Computed values

- Ba2Ca(O2)3 in C2/c: HSE06 calculated smallest valence-to-conduction band separation at the same k-point 3.91 eV
- cubic strontium difluoride: r2SCAN calculated smallest valence-to-conduction band separation at the same k-point 7.70 eV
- tetragonal InSb2O4Cl in P4/mmm, no. 123: HSE06 calculated smallest valence-to-conduction band separation at the same k-point 2.67 eV
- tetragonal GaInBeTe4 in I-4, no. 82: r2SCAN+rVV10 calculated smallest valence-to-conduction band separation at the same k-point 1.35 eV
- monoclinic BiLaO2Cl2 in P2_1/m, no. 11: r2SCAN calculated smallest valence-to-conduction band separation at the same k-point 4.26 eV
- alpha-monocalcium silicate in C2/c, no. 15: HSE06 calculated smallest valence-to-conduction band separation at the same k-point 6.54 eV
- Hf2N2ICl in P-3m1: r2SCAN+D4 calculated smallest valence-to-conduction band separation at the same k-point 2.58 eV
- tetragonal Be2CaN2 in I4/mcm, no. 140: HSE06 calculated smallest valence-to-conduction band separation at the same k-point 3.79 eV
- tetragonal PbKOF in P4/nmm, no. 129: HSE06+D3 calculated smallest valence-to-conduction band separation at the same k-point 4.13 eV, theoretical density 5.38 g cm⁻³, E_compound − E_competing phases 106 meV per atom
- rhombohedral LuNaSe2 in R-3m, no. 166: HSE06 calculated smallest valence-to-conduction band separation at the same k-point 3.91 eV
- orthorhombic TiLi4S4 in I222, no. 23: HSE06 calculated smallest valence-to-conduction band separation at the same k-point 2.20 eV
- Zn2ZrTiN4 in Pm: HSE06+D3 calculated smallest valence-to-conduction band separation at the same k-point 2.77 eV, E_compound − E_competing phases 29 meV per atom
- monoclinic niobium dioxychloride in P2_1/m, no. 11: HSE06 calculated smallest valence-to-conduction band separation at the same k-point 3.55 eV
- 2H-copper indium oxide in P6_3/mmc, no. 194: HSE06 calculated smallest valence-to-conduction band separation at the same k-point 2.68 eV
- orthorhombic niobium dioxide bromide in Ama2, no. 40: HSE06 calculated smallest valence-to-conduction band separation at the same k-point 2.76 eV
- trigonal ZrZn2ON2 in P3m1, no. 156: HSE06+D3 calculated smallest valence-to-conduction band separation at the same k-point 2.17 eV, theoretical density 6.12 g cm⁻³
- tetragonal ZnSr2N2 in I4/mmm, no. 139: HSE06 calculated smallest valence-to-conduction band separation at the same k-point 1.69 eV
- rhombohedral uranium difluoride dioxide in R-3m, no. 166: HSE06 calculated smallest valence-to-conduction band separation at the same k-point 5.00 eV
- orthorhombic ErCsSiS4 in P2_12_12_1, no. 19: HSE06 (remark: 4f levels left out) calculated smallest valence-to-conduction band separation at the same k-point 4.00 eV
- triclinic Nb2TeO12Se2 in P-1, no. 2, ISPIN = 1: HSE06+D3 calculated smallest valence-to-conduction band separation at the same k-point 4.33 eV, theoretical density 4.69 g cm⁻³
- monoclinic Mg2AlO5B in P2/m, no. 10: r2SCAN calculated smallest valence-to-conduction band separation at the same k-point 4.03 eV
- AgCuZnBr4 in I-4: HSE06 calculated smallest valence-to-conduction band separation at the same k-point 2.86 eV
- rhombohedral lutetium orthoaluminate in R-3, no. 148: HSE06 calculated smallest valence-to-conduction band separation at the same k-point 6.69 eV
- stannite-type GaZn2CuSe4: HSE06 calculated smallest valence-to-conduction band separation at the same k-point 1.86 eV